LDA predicts that Zr3SeS2H3Cl3 (Cm) (remark: doubtful: it includes the strain energy of another functional's geometry) has an energy of mixing ΔE_mix (reference states: ZrSHCl and ZrSeHCl, both in space group R3m) of 0.472 meV per atom.